formula	case	method	remark	result
alpha-alumina	C_Al–Mg_Al complex, q = +1, S = 1/2, approximately C1 symmetry	PBEsol on HSE06 geometries	-	net spin on all the Al atoms 0.00 electrons; net spin on all the C atoms 0.00 electrons; net spin on all the Mg atoms 0.00 electrons; net spin on all the O atoms 1.00 electrons
wurtzite aluminum nitride	point defect Mo_Al, q = 0, S = 1/2, approximate Cs symmetry	DD-PBE0 on HSE06 geometries	the ground state is unsure	net spin on all the Al atoms 0.05 electrons; net spin on all the Mo atoms 0.79 electrons; net spin on all the N atoms 0.16 electrons